Calculated properties

gas-phase reaction Al(CH2CHCH2)(C2H5)2 → AlH(CH2CHCH2)(C2H5) + C2H4
functional: RPBE//PBE0-D3(BJ)
remark: the same calculation in ωB97M-V missed its lab check
reaction enthalpy at 298 K: 91.7 kJ/mol

gas-phase reaction GeH3(NiPr2) → GeH3(NHiPr) + propene
functional: ωB97M-V//PBE0-D3(BJ)
remark: not checked against measurements
reaction enthalpy at 298 K: 62.0 kJ/mol
Gibbs energy of reaction at 298 K and 1 bar: 6 kJ/mol
Gibbs energy of reaction at 500 K and 1 bar: -33 kJ/mol
Gibbs energy of reaction at 700 K and 1 bar: -71 kJ/mol

the gas-phase reaction Al(dmap)(CH3)2 → Al(dmap) + C2H6, dmap: 1-dimethylamino-2-propoxide
functional: ωB97M(2)//PBE0-D3(BJ)
remark: not checked against measurements
reaction enthalpy at 298 K: 163.9 kJ/mol

gas-phase reaction Cu(P(CH3)3)(acac) → Cu(P(CH3)3) + acac, acac: acetylacetonate
functional: rev-vdW-DF2//PBE0-D3(BJ)
remark: not checked against measurements
reaction enthalpy at 298 K: 408.0 kJ/mol

the gas-phase oxidative addition Rh(C2H4)Cp + CH3OH → RhH(C2H4)(CH3O)Cp
functional: PBE0-D3(BJ)//ωB97X-D3(BJ)
remark: the same calculation in ωB97M-V missed its lab check on transition metals' reaction enthalpies
reaction enthalpy at 298 K: -27.3 kJ/mol

the gas-phase reaction SiF2I2 → SiF2I + I
functional: ωB97M(2)//PBE0-D3(BJ)
reaction enthalpy at 298 K: 311.3 kJ/mol

gas-phase reaction CH3CH(CH3)CHC(CH3)CH3 → CH3C(CH3)CC(CH3)CH3 + H2
functional: r²SCAN+rVV10//PBE0-D3(BJ)
remark: not checked against measurements
reaction enthalpy at 298 K: 152.6 kJ/mol

gas-phase abstraction MoO2(acac)2 + H → MoO2(CH3C(O)CHC(CH2)O)(acac) + H2, acac: acetylacetonate
functional: PBE0-D3(BJ)//ωB97X-D3(BJ)
remark: the same calculation in ωB97M-V missed its lab check on transition metals' reaction enthalpies
reaction enthalpy at 298 K: -41.6 kJ/mol